Computed values

Ga₅In₂As₆Sb (Cm, monoclinic), neutral native gallium interstitial, 42-atom cell by PBEsol → max. displacement of host atoms 0.212 Å
Y₂SiS (I4₁/amd, tetragonal), neutral native sulfur interstitial, 32-atom cell by r2SCAN → max. displacement of host atoms 0.323 Å
SnNb₃S₆ (P6₃22, hexagonal), neutral native niobium interstitial, 40-atom cell by r2SCAN → max. displacement of host atoms 0.228 Å
VCa₂N₃ (Cmc2₁, orthorhombic), neutral native vanadium interstitial, 36-atom cell by r2SCAN → max. displacement of host atoms 2.039 Å
U4Re7Si6 (Im-3m), neutral Si interstitial, 34-atom cell by r2SCAN → max. displacement of host atoms 0.382 Å
V₂UO₆ (P-31m, trigonal), neutral krypton interstitial, 27-atom cell by PBEsol → max. displacement of host atoms 2.130 Å
Ni₅Ca (P6/mmm, hexagonal), neutral hydrogen interstitial, 36-atom cell by r2SCAN → max. displacement of host atoms 0.157 Å
Zn₄Y₃Sr (P4/mmm, tetragonal), neutral hydrogen interstitial, 32-atom cell by r2SCAN → max. displacement of host atoms 0.079 Å
In₅RhYb (P4/mmm, tetragonal), neutral carbon interstitial, 28-atom cell by r2SCAN → max. displacement of host atoms 0.060 Å
LaZnF5 (C2/c), neutral Zn interstitial, 28-atom cell by HSE06 → max. displacement of host atoms 1.450 Å
PdPtSi (P4/nmm, tetragonal), neutral platinum antisite on the palladium site, 24-atom cell by r2SCAN → max. displacement of host atoms 0.042 Å
SnZrS₂Te₂ (Cm, monoclinic), neutral native tin interstitial, 24-atom cell by r2SCAN → max. displacement of host atoms 0.535 Å
HgCu₂I₄ (P-42m, tetragonal), neutral hydrogen interstitial, 28-atom cell by r2SCAN → max. displacement of host atoms 0.980 Å
CuAgS (Cmcm, orthorhombic), neutral missing silver atom, 24-atom cell by r2SCAN → max. displacement of host atoms 0.190 Å
AlY₆Te₂ (P-62m, hexagonal), neutral native yttrium interstitial, 27-atom cell by r2SCAN → max. displacement of host atoms 0.785 Å
Ge6SiC (R3m), neutral Si vacancy, 32-atom cell by r2SCAN → max. displacement of host atoms 0.277 Å
BiScBa₂O₆ (Fm-3m, cubic), neutral native oxygen interstitial, 30-atom cell by HSE06 → max. displacement of host atoms 0.888 Å
Nb2Te (P4/nmm), neutral H interstitial, 24-atom cell by r2SCAN+D3(BJ) → max. displacement of host atoms 0.079 Å
Zn₃Pt (Pm-3m, cubic), neutral oxygen interstitial, 32-atom cell by r2SCAN → max. displacement of host atoms 0.158 Å
La₈SiSb₅ (I-4, tetragonal), neutral native lanthanum interstitial, 28-atom cell by r2SCAN → max. displacement of host atoms 0.268 Å
SrBaSe₂O₆ (R-3, rhombohedral), neutral native selenium interstitial, 30-atom cell by HSE06 → max. displacement of host atoms 0.426 Å
Al₂Ga₃InP₆ (C2, monoclinic), neutral native phosphorus interstitial, 36-atom cell by r2SCAN → max. displacement of host atoms 1.113 Å
La3CdAlS7 (P63), neutral Al interstitial, 24-atom cell by r2SCAN → max. displacement of host atoms 2.034 Å
Al₃GaN₃P (Cm, monoclinic), neutral oxygen interstitial, 32-atom cell by r2SCAN → max. displacement of host atoms 0.411 Å
Ti6TaAlC4 (P-6m2), neutral O interstitial, 48-atom cell by r2SCAN → max. displacement of host atoms 0.086 Å
AlY₃O₆ (R-3, rhombohedral), neutral missing oxygen atom (next to 1 Al), 40-atom cell by r2SCAN → max. displacement of host atoms 0.040 Å
CuBa₂HgO₄ (P4/mmm, tetragonal), neutral lithium interstitial, 32-atom cell by r2SCAN → max. displacement of host atoms 1.496 Å
Ga₄In₂N₅As (P3, trigonal), neutral native indium interstitial, 36-atom cell by r2SCAN → max. displacement of host atoms 0.812 Å
Ga₃Zn₄CuLa₂ (P-4m2, tetragonal), neutral hydrogen interstitial, 30-atom cell by r2SCAN → max. displacement of host atoms 0.103 Å
L10 NiCo, neutral oxygen interstitial, 32-atom cell by PBEsol → max. displacement of host atoms 0.145 Å
PtPd3Bi8 (R-3), neutral Bi interstitial, 24-atom cell by r2SCAN (remark: doubtful: the cells may differ in a second way, such as a distortion that only some of them made, so their differences needn't come from the stated change) → max. displacement of host atoms 2.356 Å
RuNb₇ (I4/mmm, tetragonal), neutral missing niobium atom (site 3 of 3), 32-atom cell by r2SCAN → max. displacement of host atoms 0.178 Å